Simulation summary

| Crystal | Symmetry | System | Functional | Remark | Formation energy with the Fermi level at midgap [eV] |
|---|---|---|---|---|---|
| trigonal AgAsTeO6 | P-31c, no. 163 | substitutional Fe impurity at the Te site (FeTe), in equilibrium with the phases into which the crystal would decompose | r2SCAN with HSE06 band edges | further charges may be stable | 1.58 |
| BaGeTeO6 | P-6c2 | La on Ba's site, in the growth that favours it most | r2SCAN with HSE06 band edges | - | -0.09 |
| pyrochlore thulium dititanate | - | substitutional Mn impurity at the Ti site (MnTi), in the growth that favours it most | r2SCAN with HSE06 band edges | further charges may be stable | 0.04 |
| hexagonal Sr3GaN3 | P63/m, no. 176 | substitutional Gd impurity at the Sr site (GdSr), in the growth that favours it most | r2SCAN with HSE06 band edges | further charges may be stable | -0.14 |
| orthorhombic gallium orthovanadate | Cmcm, no. 63 | substitutional Gd impurity at the Ga site (Gd_{Ga}), in the growth that favours it most | r2SCAN with HSE06 band edges | - | 1.66 |
| pucherite (bismuth orthovanadate) | - | Bi self-interstitial (Bi_{i}), in the growth that favours it most | r2SCAN with HSE06 band edges | - | 0.65 |
| cotunnite hafnium dioxide | Pnma, no. 62 | substitutional Ta impurity at the Hf site (TaHf), in the growth that favours it most | r2SCAN with HSE06 band edges | further charges may be stable | -0.60 |
| trigonal CsK2Ho(PO4)2 | P-3m1, no. 164 | substitutional Mg impurity at the Ho site (MgHo), in the growth that favours it most | r2SCAN with HSE06 band edges | further charges may be stable | -0.73 |
| anti-ReO3 cuprous nitride | - | interstitial Li atom (Li_{i}), in equilibrium with the phases into which the crystal would decompose | r2SCAN with HSE06 band edges | Its formation energy is below zero at every Fermi level, so either the crystal takes up this defect in bulk, or a competing phase that would limit it isn't listed | -0.70 |
| ferroelectric LN | R3c, no. 161 | substitutional Cl impurity at the O site (ClO), in the growth that favours it most | r2SCAN with HSE06 band edges | further charges may be stable | 0.33 |
| tetragonal TiSnO4 | I41md, no. 109 | substitutional Sb impurity at the Sn site (SbSn), in the growth that favours it most | r2SCAN with HSE06 band edges | - | -1.13 |
| tetragonal Mg2NF | I41/amd, no. 141 | substitutional S impurity at the N site (SN), in the growth that favours it most | r2SCAN with HSE06 band edges | further charges may be stable | 1.06 |
| YWN3 | P21/m | W on Y's site, in equilibrium with the phases into which the crystal would decompose | r2SCAN with HSE06 band edges | - | 1.70 |
| hexagonal BaSnSi3O9 | P-6c2, no. 188 | Sn on the Ba site (SnBa), in the growth that favours it most | r2SCAN with HSE06 band edges | further charges may be stable | 1.07 |
| zircon-type lanthanum orthovanadate | - | vanadium on the La site, in the growth that favours it most | r2SCAN with HSE06 band edges | - | 2.00 |
| orthorhombic BaMgO2 | Cmcm, no. 63 | substitutional Nd impurity at the Ba site (NdBa), in the growth that favours it most | r2SCAN with HSE06 band edges | further charges may be stable | -0.51 |
| ZrCuSiAs-type LaZnAsO | - | substitutional Zr impurity at the La site (ZrLa), in the growth that favours it most | r2SCAN with HSE06 band edges | further charges may be stable | 0.46 |
| cubic Ba2MgMoO6 | Fm-3m, no. 225 | substitutional K impurity at the Ba site (KBa), in the growth that favours it most | r2SCAN with HSE06 band edges | - | 0.93 |
| monoclinic LaNb7O12 | P21/c, no. 14 | substitutional Cl impurity at the O site (ClO), site 2a at 0 0 0, in the growth that favours it most | r2SCAN with HSE06 band edges | further charges may be stable | 1.19 |
| Sr3GeO5 | P4/ncc | As on Ge's site, in the growth that favours it most | r2SCAN with HSE06 band edges | - | 0.15 |
| wurtzite-derived Mg2SbN3 | - | substitutional O impurity at the N site (ON), site 8b at 0.16 0.17 0.39, in equilibrium with the phases into which the crystal would decompose | r2SCAN with HSE06 band edges | further charges may be stable | 0.80 |
| monoclinic CaGe4O9 | C2, no. 5 | substitutional Sb impurity at the Ge site (SbGe), site 2a at 0 0.69 0, in the growth that favours it most | r2SCAN with HSE06 band edges | - | -0.47 |
| trigonal Hf2(CN2)N2 | P-3m1, no. 164 | substitutional Ni impurity at the Hf site (NiHf), in equilibrium with the phases into which the crystal would decompose | r2SCAN with HSE06 band edges | - | 2.74 |
| monoclinic strontium pentafluoroaluminate | P21/c, no. 14 | substitutional Be impurity at the Al site (BeAl), site 4e at 0.3 0.21 0.66, in the growth that favours it most | r2SCAN with HSE06 band edges | - | -0.50 |
| rocksalt barium monoxide | - | substitutional Cl impurity at the O site (ClO), in the growth that favours it most | r2SCAN with HSE06 band edges | further charges may be stable | -0.54 |
| β-vanadia | - | substitutional Mo impurity at the vanadium site (Mo_{V}), site 2e at 0.74 0.25 0.22, in equilibrium with the phases into which the crystal would decompose | r2SCAN+rVV10 with HSE06 band edges | further charges may be stable | -0.84 |
| triclinic Ag3Cu3P2S8 | P1, no. 1 | substitutional Mn impurity at the Cu site (MnCu), site 1a at 0.49 0.86 0.75, in the growth that favours it most | r2SCAN with HSE06 band edges | - | 1.00 |
| rhombohedral Ca2LaNbO6 | R3, no. 146 | La on the Nb site (LaNb), in the growth that favours it most | r2SCAN with HSE06 band edges | further charges may be stable | 0.50 |
| zircon-type scandium orthovanadate | - | substitutional Si impurity at the vanadium site (Si_{V}), in the growth that favours it most | r2SCAN with HSE06 band edges | further charges may be stable | 0.95 |
| L-antimony(III) oxide fluoride | - | substitutional Sn impurity at the Sb site (SnSb), in the growth that favours it most | r2SCAN+rVV10 with HSE06 band edges | - | 0.80 |
| Zn2SiO4-III | Pnma | Eu on Zn's site, in the growth that favours it most | r2SCAN with HSE06 band edges | - | 0.81 |
| open-framework elemental silicon (Si24) | Cmcm, no. 63 | substitutional Ga dopant (GaSi), site 8f at 0 0.43 0.16, in the growth that favours it most | r2SCAN with HSE06 band edges | - | 0.45 |